missing O atom near the interface of amorphous Al2O3 with amorphous In3GaZn2O8, a-Al2O3 side of interface 1, d = 2.2 Å by TASK (remark: one site in one model; shallow levels aren't counted; a nearby site is lower; a lower state of another sort isn't counted; a lower structure may be missing) -> lowest-formation-energy charge state across the whole amorphous In3GaZn2O8 band gap 2 e
oxygen vacancy with incorporated fluorine near the interface between amorphous HfO2 and the amorphous In3GaZn2O8 beneath it, a-HfO2 side of interface 1, d = 0.8 Å by r2SCAN (remark: one site in one model; shallow levels aren't counted) -> lowest-formation-energy charge state across the whole amorphous In3GaZn2O8 band gap 1 e